Task: estimate the r²SCAN result for tetragonal CaZn2Si2 (P4/nmm, no. 129).
Answer: electrons per atom (filled shells, Zn 3d) 9.9, band centre from the Fermi level (filled shells, Zn 3d) -8.13 eV, electrons per atom (filled shells, Si 3p) 3.8 and band centre from the Fermi level (filled shells, Si 3p) -3.44 eV

Task: estimate the r²SCAN result for tetragonal Rb2BaPt2(CN)8 (P4/mmm, no. 123).
Answer: electrons per atom (filled shells, Rb 4p) 6.0, band centre from the valence band top (filled shells, Rb 4p) -9.85 eV, electrons per atom (filled shells, Ba 5p) 6.0, band centre from the valence band top (filled shells, Ba 5p) -11.16 eV, electrons per atom (filled shells, Pt 5d) 8.6 and band centre from the valence band top (filled shells, Pt 5d) -3.07 eV

Task: estimate the r²SCAN result for orthorhombic V6ZnAl5 (Immm, no. 71).
Answer: electrons per atom (filled shells, V 3d) 4.0, band centre from the Fermi level (filled shells, V 3d) -1.96 eV, electrons per atom (filled shells, Zn 3d) 9.9, band centre from the Fermi level (filled shells, Zn 3d) -7.91 eV, electrons per atom (filled shells, Al 3p) 2.5 and band centre from the Fermi level (filled shells, Al 3p) -3.82 eV

Q: What does r2SCAN+rVV10 give for monoclinic C32H32N2O4Zn (C2, no. 5)?
A: The electrons per atom (filled shells, C 2p) is 2.8, the band centre from the valence band top (filled shells, C 2p) is -5.43 eV, the electrons per atom (filled shells, O 2p) is 4.5 and the band centre from the valence band top (filled shells, O 2p) is -4.49 eV.